The reaction O-H* + CoCp2 → O-Co(C5H5)* + CpH (CoCp2 = bis(cyclopentadienyl)cobalt) at a full inhibitor layer of bis(dimethylamino)dimethylsilane (bound by SiMe2(NMe2)2 + H* → SiC4H12N* + C2H7N; 0.7 per nm²) on methyl-functionalized amorphous SiO₂ (model of SiOCH) with 2.8 Si-CH₃/nm² and 1.4 OH/nm² (1.45 nm² slab cell, gas phase at 10 Pa) was studied in transition-state theory on rev-vdW-DF2//r2SCAN+rVV10 (remark: not checked against measurements; one patch of a glass that a learned potential made; the slab may have a lower form; with estimated vibrations), where its Arrhenius activation energy for product desorption into the gas phase at 250 °C equals 1.12 eV and its lg(k_des/s⁻¹) for gaseous product desorption, T = 250 °C equals 8.3.